Calculated properties

ωB97M(2)//PBE0-D3(BJ) predicts that the gas-phase reaction HfF(NMe2)3 → HfF(NMe2)2 + NMe2 (remark: not checked against measurements) has a DH_298 (bond dissociation enthalpy) of 396.0 kJ/mol. LAK on r²SCAN geometries predicts that an O atom (bonded to 2 Ga and 1 Zn; 2.97 Å from the defect) at interstitial H (charge -1; as H on metal; nearest metals Zn at 1.7 Å, Ga at 1.7 Å, Ga at 3.1 Å, In at 3.4 Å and In at 3.4 Å) in am-InGaZnO4 (remark: such values missed their lab check; a learned potential made the glass; usually not the lowest form at this charge; includes a lasting rearrangement of the glass) has a ¹⁷O quadrupole coupling constant (C_Q) of 3.31 MHz. DD-PBE0 on HSE06 geometries predicts that a Fe-on-Si substitution (FeSi) in beta-N4Si3 (charge +1, spin 5/2, about Cs symmetry, nucleus: N with 2 Si at 1.70 to 1.72 Å and 1 Fe at 1.84 Å, 1.84 Å from the atom with the most spin, mean of 2 alike) (remark: a state with opposed spins is lower; not HSE06's ground state) has an a_iso(¹⁴N) of 2.91 MHz, a ¹⁴N dipolar HFCC A_dip (A∥ = A_iso + 2A_dip) of 1.18 MHz, a quadrupolar coupling constant CQ for nitrogen-14 of -1.16 MHz and a site spin magnetisation (Voronoi-cell integration) of 0.141 electrons. transition-state theory on optB88-vdW//r²SCAN+rVV10 gives MoCl5 adsorbed on a full inhibitor layer of (dimethylamino)trimethylsilane (bound by SiMe3(NMe2) + H* → SiC3H9* + C2H7N; 2.5 per nm²), less one molecule per cell, on OH-terminated amorphous HfO2 (6.7 OH nm⁻²) (supercell area 1.19 nm², p_gas = 10 Pa) (remark: not checked against measurements; one patch of a glass that a learned potential made; with estimated vibrations) a log10 of the equilibrium fractional coverage by the intact molecule at 400 °C, ignoring reactions of -0.2. PBE0-D3(BJ)//ωB97X-D3(BJ) gives the gas-phase ion-pair formation e⁻ + Hf(NEt2)3 → Hf(NEt2)2⁺ (rearranged) + NEt2⁻ + e⁻ (remark: not checked against measurements) a 0 K thermochemical threshold energy of 8.32 eV. r²SCAN+rVV10 gives monoclinic (P21/c) ZrO2 with Ce on 6.25% of the cation sites (clamped to the polar phase's (111) plane at +2% biaxial strain, in its own lowest orientation, one quasi-random Zr30Ce2O64 cell) (remark: not checked against measurements) a mean static dielectric constant at fixed strain of 22.4, a clamped static out-of-plane κ for a long axis about 55° and a 2-fold axis about 55° to the film normal, the normal lying in the obtuse angle of 23.2, an orientationally averaged ε∞ of 5.16, a smallest principal value of εr^S (static) of 19.5, a median principal value of the static relative permittivity tensor, constant strain of 23.3 and a maximum principal value of the clamped static dielectric tensor (constant strain) of 24.4. HISS gives O vacancy near the amorphous HfO2/amorphous In2O3 interface (3-coordinated site (all Hf) in a-HfO2, 3.0 Å away from interface 2, EF at the top of the a-In2O3 valence band, μ set by molecular O2) (remark: one site in one model; a lower structure may be missing; not checked against measurements) a formation energy (q = +2) of -2.53 eV. PBEsol predicts that the band of the scissor of SiH2 bonded to two Si (mixed with the scissor of SiH2 bonded to Si; one mode per cell) at the reacting site after the step Si2H6(g) → Si2H5* + H* (at the two atoms of one dimer (bare Si and bare Si)) on clean Si(001)-(2×1) surface (slab model with a cell area of 2.4 nm²) (remark: not checked against measurements; the product may have lower forms; rough, from few k-points) has an in-plane IR intensity per cell (x + y) of 83 km/mol. LDA predicts that vacancy-compensated antipolar Pbca-HfO2 (6.25 cation% Y, 3.12 cation% Ce, 1.56% of O sites vacant) (fully relaxed Hf29Y2CeO63 supercell, one special quasi-random structure) (remark: not checked against measurements) has a relative energy (polar Pca2_1 phase = 0) of -10.0 meV per formula unit. HSE06 on r²SCAN+rVV10 geometries gives wz-Al0.75Sc0.25N with a cation-site Ga concentration of 8.33% ((0001)-oriented film at +3% biaxial strain, single Al32Sc12Ga4N48 special quasirandom structure) (remark: this method missed its lab check) a theoretical Eg (counting any defect levels) of 4.18 eV. PBEsol gives germanium-doped Hf0.5Zr0.5O2 in the polar Pca2_1 phase, Ge on 6.25% of cation sites ((001)-oriented film at -1% biaxial strain, single Hf15Zr15Ge2O64 special quasirandom structure) (remark: not checked against measurements) a mean static dielectric constant at fixed strain of 24.1, an out-of-plane static relative permittivity of the film, strain-clamped of 26.4, an orientationally averaged ε∞ of 5.30, a static dielectric constant along the long a axis at fixed strain of 20.0, a κ along b (static, fixed strain) of 25.8 and a static dielectric constant along the polar c axis at fixed strain of 26.4. r2SCAN gives an O atom (bonded to 3 In; 3.74 Å from the defect) at interstitial H (charge +1; as a hydroxyl; nearest metals In at 2.6 Å, In at 2.7 Å, In at 2.9 Å, In at 3.0 Å and In at 3.2 Å) in a-In-Zn-O (cation ratio In:Zn = 5:1) (remark: such values missed their lab check; a learned potential made the glass) a ¹⁷O quadrupole coupling constant (C_Q) of 4.57 MHz and a η (EFG) of 0.78. r²SCAN+rVV10 predicts that the reaction O-H* + Ru(dmbd)(CO)3 → O-Ru(CO)3(dmbd·H)* (Ru(dmbd)(CO)3 = tricarbonyl(2,3-dimethylbutadiene)ruthenium) at a full inhibitor layer of bis(dimethylamino)dimethylsilane (bound by SiMe2(NMe2)2 + H* → SiC4H12N* + C2H7N; 2.1 per nm²), less one molecule per cell, on OH-terminated amorphous SiO2 (4.1 OH nm⁻²) (1.45 nm² periodic slab model) (remark: not checked against measurements; one patch of a glass that a learned potential made; the reference layer relaxed to a lower form; the slab has a lower form) has a transition-state energy referenced to the reactants at infinite separation of 1.43 eV, an Ea from the adsorbed state of 2.07 eV and a ΔE, separated reactants → adsorbed products of -0.28 eV. binary-encounter-Bethe (BEB) theory on Hartree-Fock orbitals with an ωB97M-V threshold predicts that gaseous Al(OAc)2 (name: bis(acetato)aluminium) (remark: not checked against measurements) has a total electron impact ionisation cross-section at 8 eV of 0.260 Å², a total electron impact ionisation cross-section at 10 eV of 0.701 Å², a total electron impact ionisation cross-section at 12 eV of 1.05 Å², a total electron impact ionisation cross-section at 15 eV of 1.79 Å², a total electron impact ionisation cross-section at 20 eV of 4.38 Å² and a total electron impact ionisation cross-section at 30 eV of 9.30 Å². r2SCAN gives Mn substituting for Cu at the (211) twin boundary in θ-CuAl2 (GB solute coverage = 2.71 atoms nm⁻²) (remark: may include another fault beside the boundary) a minimum Mn–Cu separation of 2.40 Å, a minimum Mn–Al separation of 2.44 Å, a QTAIM (Bader) atomic charge of the Mn solute of -1.48 e and an expansion normal to the boundary relative to the clean boundary of 0.00 Å. r2SCAN gives an In atom (bonded to 5 O; 3.32 Å from the defect) at interstitial H (charge -1; as a hydroxyl; nearest metals Zn at 2.2 Å, Zn at 2.3 Å, Zn at 2.4 Å, Zn at 2.6 Å and In at 2.8 Å) in a-In-Zn-O (cation ratio In:Zn = 1:3) (remark: such values missed their lab check, which had only other elements; a learned potential made the glass; it may ionize in a larger cell; metals trap two of the electrons, and in HSE06 such forms are almost never as stable as charge +1) a ¹¹⁵In C_Q of -101 MHz and a η (EFG) of 0.51.